Calculated properties

Compound	Symmetry	System	Theory	Remark	Result
Sc4CoCu2Ga	R-3m	-2.4% biaxial strain in the (10-10) plane	DFT-PBEsol	-	V/N 16 Å3/atom
GaBPAs	#25	-	SCAN	-	effective mass of electrons 0.26 m_0
HfSi2O6	#21	external pressure of 5 GPa	SCAN	doubtful	orientationally averaged effective hole mass (harmonic average) 1.765 m_0
Mg7S2Se2Te3	#160	-1.5% isotropic strain within the (11-20) plane	DFT-r2SCAN	-	energy relative to the unstrained structure 3.123 meV/atom; mean in-plane normal stress in the tension-positive convention -1.161 GPa